formula; symmetry; theory; G-modulus [GPa]; Young's modulus (Y) [GPa]
SrSn2As2; R-3m, No. 166; GGA-PBEsol; 32; 79
MgCr3S4; C2/c, No. 15; r²SCAN; 39; 100
BaLaV2O6; P4/mmm; r²SCAN; 104; 263
Bi2RuO6; P-1, No. 2; r²SCAN; 54; 135
La3Al7; Cmcm, No. 63; r²SCAN; 46; 111
ordered Hf0.5Zr1.5C; P-3m1, No. 164; r²SCAN; 53; 139
CoAl2; P-3m1; r²SCAN; 50; 134
Rb2PdSe2; Immm, No. 71; r2SCAN+rVV10; 15; 40